Calculated properties

formula	symmetry	case	functional	result
MoW3Ta2N6	Amm2	+3% uniaxial strain parallel to [010]	DFT-PBEsol	N(E) within ~0.4 eV of EF 0.468 states/eV per atom
VNiTe4	P2_1/m	+1.2% uniaxial strain parallel to [010]	DFT-PBEsol	N(E) within ~0.4 eV of EF 0.617 states/eV per atom; E(ε) − E(0) 0.422 meV/atom; axial stress under uniaxial loading (tensile positive) 0.507 GPa